Simulation summary

[r2SCAN-D4/SMD//B3LYP-D4 with no outer waters] the aqueous conversion of [TiCl3(OH)(H2O)2]⁻ (octahedral, doublet) to [TiCl3(OH)(H2O)]⁻ (trigonal bipyramidal, doublet), balanced by liquid water (remark: not checked against measurements): ΔG° at 25 °C = 8.8 kJ/mol
[PBE0-D3(BJ)/SMD//B3LYP-D4 with no outer waters] aqueous conversion of [Ru(CH2N5)(CH3N5)(OH)2(H2O)2] (octahedral, doublet, ligand bound by 2 ring N, protonated at ring N) to [Ru(CH2N5)2(OH)(H2O)3] (octahedral, doublet, ligand bound by 2 ring N), balanced by liquid water; ligand, in any protonation state: 5-aminotetrazolate (remark: not checked against measurements): ΔG° at 25 °C = 6.3 kJ/mol